First-principles data

crystal	space group	system	method	distance between Cl and its nearest neighbor B in the +2 charge state [Å]	off-center distance of the Cl dopant, charge state +2 [Å]	distance between Cl and its nearest neighbor B in the +1 charge state [Å]	off-center distance of the Cl dopant, charge state +1 [Å]	distance between Cl and its nearest neighbor B in the 0 charge state [Å]	off-center distance of the Cl dopant, charge state 0 [Å]
cubic B1 N1	F-43m, cubic	Cl-on-N substitution (Cl(N))	DD-RSH-CAM	1.86	0.00	1.83	0.01	1.83	0.03